{"formula": "amorphous InGaZnO4 of low density (5.53 g/cm³)", "case": "Zn atom (with a share of the trapped electrons; neighbours O at 1.95, 1.99 and 2.11 Å; nearest metal Zn at 2.52 Å; 2.46 Å from the defect) at an O vacancy holding one H (charge -1; as H on metal; the missing O was bonded to 1 Ga and 3 Zn; nearest metals Zn at 2.0 Å, Ga at 2.2 Å, Zn at 2.5 Å, Zn at 2.5 Å and Zn at 2.7 Å)", "xc": "LAK ΔSCF on r²SCAN geometries", "remark": "not checked against measurements; a learned potential made the glass; it may ionize in a larger cell; metals trap two of the electrons, and in HSE06 such forms are almost never as stable as charge +1; without the cell's charged background, about 0.2 eV higher per unit of positive charge", "Zn 2p BE shift vs. mean Zn BE of the defect-free film [eV]": -0.72}